Computed values

Formula  Space group  System  Theory  Remark  Result
CN3Nb2V2  Pm  -  r2SCAN  -  formation energy per atom -1.01 eV atom⁻¹
Al2Se3TeTl2  P3m1  -  r2SCAN  without LO-TO splitting  highest optical phonon frequency at Γ 346 cm⁻¹
BiI6KSr  P312  -  WC  -  electron band mass 0.90 m_0
L12 tantalum trialuminide  -  -  r2SCAN  -  λep 0.633; electronic mean free path at T = 300 K 5.483 nm
Ir4S3OCl4  P3m1  -  GW (G₀W₀@r²SCAN)  -  computed smallest direct gap 2.224 eV
Al5Ge3Sr2  P-4m2  -  PBEsol  -  resistivity ρ at 300 K 41.7 μΩ-cm
SnP (tin monophosphide)  I4mm  -  PET-OMAD-S (machine-learned potential)  -  elastic stiffness coefficient c44 26.60 GPa; Voigt-Reuss-Hill Poisson ratio ν_VRH 0.258; speed of sound (longitudinal, polycrystalline) 4.204 km s⁻¹; polycrystalline transverse sound velocity 2.401 km s⁻¹; Debye temperature from elastic wave velocities 285.1 K
Cs2GeHgSe4  I-42m  uniaxial [110] strain of -2.4%  r2SCAN  -  mean strain normal to the load axis 0.835 %
Al2InN2P  P3m1  -  MGGAC  doubtful: the gap is so narrow that the bands may be crossed or inverted  computed smallest direct gap 0.120 eV
PNO  Cc  -  evGW0@r²SCAN  -  computed bandgap energy 7.97 eV
ClFRb  I4/mmm  using the CsClF cell parameters  HSE06+BSE  -  electron–hole binding energy of the lowest direct excitonic state 3.650 eV; energy of the lowest optically active exciton 3.255 eV
Ca2F6Hg  Immm  under biaxial strain of -2.4% in the (001) plane  DD-RSH-CAM  -  computed bandgap energy 8.51 eV